Calculated properties

wurtzite AlN (P63mc), B on Al's site next to Mg on Al's site, charge +1, spin 1, about Cs symmetry, nucleus: Al with 4 N at 1.86 to 1.90 Å, 1.9 Å from the atom with the most spin, mean of 2 alike
functional: r2SCAN on HSE06 geometries
quadrupole coupling eQVzz/h of ²⁷Al: 3.67 MHz
net spin on the atom (in its Voronoi cell): 0.001 electrons

theta-Al2O3 (C2/m), F on O's site next to F on O's site, charge -1, spin 1/2, on the O site with 3 Al at a mean 1.83 Å and the O site with 3 Al at a mean 1.79 Å, about C1 symmetry, nucleus: Al with 5 O at 1.88 to 2.04 Å, 2.86 Å from the atom with the most spin
functional: PBEsol on HSE06 geometries
quadrupole coupling eQVzz/h of ²⁷Al: -3.82 MHz
net spin on the atom (in its Voronoi cell): 0.216 electrons